formula; symmetry; system; method; remark; result
the Zr adatom on Al/Zr-terminated CrB-type ZrAl(001); -; ideal cut; PBEsol; "not checked against measurements; its lowest form is Zr on Al's site plus Al adatom; this ideal face wouldn't be stable in equilibrium"; effective formation energy with chemical potentials set by the stoichiometric bulk crystal at 300 °C -0.04 eV
amorphous InGaZnO4 with 6.9×10¹⁴ OH/cm²; -; "reaction O-Zr(NEtMe)3* + H2O → O-Zr(NEtMe)2(OH)* + HNEtMe (co-reactant's ligand exchange; following O-H* + Zr(NEtMe)4 → O-Zr(NEtMe)3* + HNEtMe; the grafted Zr is bonded to one O and one OH of the surface), 1.16 nm² supercell"; HSE06-D3(BJ)//r²SCAN+rVV10; "r2SCAN+rVV10 missed its lab check on barriers; a barrierless path may exist; a lower path may exist; one patch of a glass that a learned potential made"; "activation barrier relative to the adsorbed state 0.33 eV; ΔETS with reactants at infinite separation as reference -0.54 eV; backward barrier from the adsorbed products 1.01 eV; overall energy barrier including desorption (largest rise from any state to a later one) 0.55 eV"
monoclinic hafnium oxide; #14; mercury incorporated on the hafnium sublattice, μ_tot(q = -3) = 1 μB, μ_tot(q = -4) = 0 μB, q = -4 in a metastable atomic configuration; DD-r²SCAN; "one charge is never the lowest (negative U); such values missed their lab check"; vertical electron photoionization energy of the defect in charge state -4 3.12 eV
gaseous SnH3(vinyl); -; name: trihydrido(vinyl)tin; CCSD(T)//ωB97X-D3(BJ); "not checked against measurements; the ion is at best metastable"; "adiabatic EA -0.51 eV; anion vertical detachment energy 0.79 eV"
gas-phase reaction ZrCp2Me2 + HF → ZrCp2MeF + CH4; -; -; transition-state theory on ωB97M(2)//PBE0-D3(BJ); "not checked against measurements; the reactants first form a complex; the barrier from the reactants' complex may be much higher"; "log10 k_eff (s⁻¹) per molecule at 100 Pa co-reactant pressure and 200 °C 2.7; log10 k_eff (s⁻¹) per molecule at 100 Pa co-reactant pressure and 300 °C 2.7; log10 k_eff (s⁻¹) per molecule at 100 Pa co-reactant pressure and 400 °C 2.6"
gaseous SnMeEt; -; name: ethyl(methyl)tin; binary-encounter-Bethe (BEB) theory on Hartree-Fock orbitals with an ωB97M-V threshold; not checked against measurements; "electron-impact TICS at 50 eV 13.1 Å²; electron-impact TICS at 70 eV 13.3 Å²; electron-impact TICS at 100 eV 12.5 Å²; electron-impact TICS at 200 eV 9.49 Å²; electron-impact TICS at 500 eV 5.36 Å²; electron-impact TICS at 1000 eV 3.20 Å²"
clean rutile SnO2(110) surface; -; reaction Sn* + 4 Hacac(g) → Sn vacancy holding 4 H + Sn(acac)4(g) at a top Sn atom (originally bonded to 5 O), 1.29 nm² supercell; RPBE//r²SCAN+rVV10; "r2SCAN+rVV10 missed its lab check on which materials etch; sensitive to the slab's thickness"; overall reaction energy per atom removed 0.56 eV
the gas-phase ligand exchange MoF6 + AlH3 → MoHF5 + AlH2F; -; -; transition-state theory with Eckart tunneling on ωB97M-V//ωB97X-D3(BJ); "not checked against measurements; overstated, as the saddle lies below the reactants"; "log₁₀[k∞(100 °C)/(cm³ molec⁻¹ s⁻¹)] -12.4; log₁₀[k∞(200 °C)/(cm³ molec⁻¹ s⁻¹)] -12.3; log₁₀[k∞(300 °C)/(cm³ molec⁻¹ s⁻¹)] -12.3; log₁₀[k∞(400 °C)/(cm³ molec⁻¹ s⁻¹)] -12.3"
charge-compensated Ga-doped tetragonal ZrO2 (P42/nmc) with Ga on 6.25% of cation sites and vacancies on 1.56% of O sites; -; on a (111) polar-phase template at -3% epitaxial strain, in its own energetically favored orientation, one Zr30Ga2O63 quasirandom configuration; r²SCAN; "not checked against measurements; the tetragonal cell is distorted, and is tetragonal only on average"; average high-frequency dielectric constant ε∞ 4.88
bare TiN(100); -; "reaction [C6H5N]H* + TiCl4 → [C6H5N]TiCl3* + HCl at a full inhibitor layer of aniline (bound by aniline → C6H6N* + ½ H2; 4.5 per nm²), less one molecule per cell,, 1.78 nm² cell, gas at 10 Pa"; transition-state theory on r²SCAN+rVV10; "not checked against measurements; a lower path may exist; from a constrained structure, not a true saddle; the top may be a constrained point on the way into the layer; with estimated vibrations"; "log10 of the net rate per site in s⁻¹ at 150 °C, ignoring competing reactions -17.9; log10 of the net rate per site in s⁻¹ at 250 °C, ignoring competing reactions -11.9; log10 of the net rate per site in s⁻¹ at 350 °C, ignoring competing reactions -7.9"
reaction Ir(C2H4)2(acac)(g) + 47/2 H2O2(g) → Ir(s) + 9 CO2(g) + 31 H2O(g); -; acac: acetylacetonate; rev-vdW-DF2; this method missed its lab check, putting depositions too far uphill; "electronic energy change of the reaction, ΔE -73.52 eV; free energy of reaction, ΔGr, at 200 °C and a partial pressure of 1 bar for each gas -84.04 eV; free energy of reaction, ΔGr, at 300 °C and a partial pressure of 1 bar for each gas -86.11 eV; free energy of reaction, ΔGr, at 400 °C and a partial pressure of 1 bar for each gas -88.13 eV"
cation-anion co-doped m-ZrO2 (P21/c), Gd on 6.25% of cation sites, F on 3.12% of anion sites; -; zero stress, one Zr30Gd2O62F2 special quasirandom structure (SQS); r²SCAN; not checked against measurements; total energy difference with respect to the polar Pca2_1 polymorph -39.0 meV per formula unit
amorphous In-Ga-Zn-O (In:Ga:Zn = 1:2:1); -; "In atom (neighbours O at 2.06, 2.09, 2.12, 2.17 and 2.37 Å; nearest metal Zn at 2.86 Å; 3.92 Å from the defect) at an O vacancy (charge +2; the missing O was bonded to 1 In and 2 Ga; nearest metals In at 1.8 Å, Ga at 1.9 Å, Ga at 2.2 Å, Ga at 3.5 Å and Zn at 3.7 Å)"; LAK on r²SCAN geometries; "such values missed their lab check, which had only other elements; a learned potential made the glass; includes a lasting rearrangement of the glass"; "C_Q (e²qQ/h) of ¹¹⁵In 232 MHz; asymmetry parameter of the nuclear quadrupole interaction 0.38"
bare Ru(0001); -; "reaction Ru(cymene)(chd) → C16H21Ru* + H* (by C-H scission; Ru(cymene)(chd) = (1,3-cyclohexadiene)(p-cymene)ruthenium) at a full inhibitor layer of bis(dimethylamino)dimethylsilane (bound by SiMe2(NMe2)2 → SiC6H17N2* + ½ H2; 1.9 per nm²), 1.57 nm² cell, gas at 10 Pa"; transition-state theory on rev-vdW-DF2//r²SCAN+rVV10; "not checked against measurements; an unconfirmed saddle; the inhibitors move aside, over an unknown barrier; with estimated vibrations"; "Arrhenius activation energy at 250 °C, relative to the adsorbed state 1.94 eV; log10(k/s⁻¹) from the adsorbed state at 250 °C -6.4; lg(k_rev/s⁻¹), T = 250 °C 7.9; log10 of the reaction probability at 250 °C -20.3"
amorphous In-Ga-Zn oxide (In:Ga:Zn = 3:1:2); -; "In atom (neighbours O at 2.12, 2.14, 2.17, 2.19, 2.25 and 2.36 Å; nearest metal Zn at 3.02 Å; 3.52 Å from the defect) at interstitial H (charge 0; as H on metal; nearest metals Zn at 1.7 Å, Zn at 1.9 Å, In at 2.7 Å, Ga at 3.1 Å and In at 3.3 Å)"; HSE06 on r²SCAN geometries; "a learned potential made the glass; the structure isn't a minimum in HSE06; this method's Ga and In couplings were 30 to 70% too small in two measured radicals; the isotropic part lacks core polarization; this form is never the stable one in HSE06"; "Fermi contact term for ¹¹⁵In -26.2 MHz; weakest principal hyperfine coupling to the indium-115 nucleus -25.7 MHz; ¹¹⁵In hyperfine coupling tensor principal component (intermediate in magnitude) -26.1 MHz; principal ¹¹⁵In hyperfine coupling constant of greatest magnitude -26.7 MHz"
diamond cubic Si; Fd-3m; C on Si's site next to Sn on Si's site, charge 0, atom: Si with 1 C at 1.98 Å and 3 Si at 2.38 to 2.41 Å, 2.0 Å from the defect; r²SCAN ΔSCF; "such values missed their lab check; one k-point can split like atoms by about 0.3 eV; the frozen core may make Si's shifts 10 to 20% too large"; "EB(Si 2p) − EB(Si 2p, perfect crystal) 0.61 eV; initial-state term of ΔEB(Si 2p) (defective minus perfect crystal) 0.58 eV; final-state relaxation contribution to the Si 2p BE shift from the perfect-lattice value 0.03 eV"
lone Cu atom on unsupported monolayer 1H-MoS2 with one S vacancy on the upper face, under 4% in-plane biaxial tension; -; -; r²SCAN+rVV10; "this method missed its lab check; the top is a crossing of two electronic states"; "transition-state energy relative to the isolated atom, for passage through the sheet -1.14 eV; transition-state energy of through-layer migration, bulk copper as reference 3.00 eV; energy relative to an adatom on the pristine sheet at the transition state for passing through 1.12 eV"
β-phase Ga2O3 (C2/m) at a doping level of 1.6×10²¹ cm⁻³ (Nb substituting for 4.17% of the Ga atoms); -; ordered array of neutral impurities, 6 nearest-neighbor O, pure host's r2SCAN lattice, local symmetry Cs, spin-orbit coupling neglected; LAK on r²SCAN geometries; "not checked against measurements; dopant states pin the Fermi level, so the carrier count is an estimate"; "mean energy of the lowest majority-spin Nb d level in the conduction band (above the valence band edge) 4.00 eV; bottom of the lowest majority-spin Nb d level in the conduction band (above the valence band edge) 3.95 eV; top of the lowest majority-spin Nb d level in the conduction band (above the valence band edge) 4.05 eV; fractional occupation of the lowest-energy majority-spin Nb d level in the CB 78 %; share on Nb of the lowest majority-spin Nb d level in the conduction band 79 %"
the aqueous conversion of [CoF3(OH)(H2O)2]⁻ (octahedral, singlet) to [CoF3(OH)(H2O)]⁻ (trigonal bipyramidal, quintet); -; balanced by liquid water; PBE0-D3(BJ)/SMD//B3LYP-D4 with no outer waters; "not checked against measurements; a species may have a lower form"; change in standard Gibbs free energy at 25 °C -67.2 kJ mol⁻¹
the reaction Me-amd* → CH3CNCH3* + CH3N* on Ni/Si-terminated NiSi(111); -; Me-amd: N,N'-dimethylacetamidinate; harmonic transition-state theory on rev-vdW-DF2; this method missed its lab check on barriers; "decadic logarithm of the forward rate coefficient in s⁻¹ at 200 °C 8.3; decadic logarithm of the forward rate coefficient in s⁻¹ at 300 °C 9.1; decadic logarithm of the forward rate coefficient in s⁻¹ at 400 °C 9.7; log10(k_rev/s⁻¹) at 300 °C, per site at unit coverages 3.7"
rhodium (Rh); #225; open [11-2] step on the (111) surface, 1 ML high, unreconstructed; RPBE on rescaled PBEsol geometries; "not checked against measurements; not resolved from the numerical error"; step interaction parameter A (E_int/L = A/w² for step length L and terrace width w) 287 meV Å
gaseous W(CO)5(PH3)⁺; -; doublet, cation of: pentacarbonyl(phosphine)tungsten; ωB97X-D3(BJ); -; "Hirshfeld charge q(W) 0.10 e; lowest Hirshfeld charge on any carbonyl ligand 0.10 e; most positive Hirshfeld fragment charge of any coordinated CO 0.13 e; Hirshfeld (stockholder) charge on the phosphane ligand 0.36 e; Hirshfeld spin density on W 0.64; Hirshfeld spin population per carbonyl ligand (minimum value) 0.05"
monoclinic (P21/c) HfO2 where Al and Ce occupy 12.5% and 6.25% of the cation sites and compensating vacancies occupy 3.12% of the O sites; -; zero stress, one Hf26Al4Ce2O62 special quasirandom structure (SQS); LDA; not checked against measurements; "minimum pseudocubic lattice parameter 5.039 angstrom; intermediate pseudocubic lattice parameter 5.087 angstrom; longest pseudocubic axis 5.227 angstrom"
4H-silicon carbide; -; sodium incorporated on the silicon sublattice, 4H phase, silicon k position, q = -3, 1×10²⁶ defects/m³, orientation-averaged, no scattering by free electrons or holes; HSE06 (partly with r²SCAN force constants) + T-matrix and Boltzmann transport; "the same calculation in r2SCAN missed its lab check on dopants that give free carriers; the defect's scattering is probably a little low; from a small supercell, whose images affect the defect strongly"; "κL (300 K, boundary MFP 20 nm) 24.9 W/m·K; κL (300 K, boundary MFP 100 nm) 53.3 W/m·K; κL (300 K, boundary MFP 1000 nm) 106 W/m·K"